DFT results

monoclinic ZrO2 in P21/c, Sc on Zr's site, charge 0, spin 1/2, about C1 symmetry, nucleus: Zr with 7 O at 2.04 to 2.24 Å, 2.17 Å from the atom with the most spin by r2SCAN on HSE06 geometries (remark: a lower, rearranged state exists) -> quadrupole coupling eQVzz/h of ⁹¹Zr 8.57 MHz, net spin on the atom (in its Voronoi cell) -0.015 electrons